When CuAl2 (I4/mcm) is measured, a = 6.066, c = 4.874 Å (θ (tetragonal)). DFT (r2SCAN) predicts that theta-CuAl2 [I4/mcm] has a unit-cell parameter a of 5.997 Å and a c of 4.805 Å.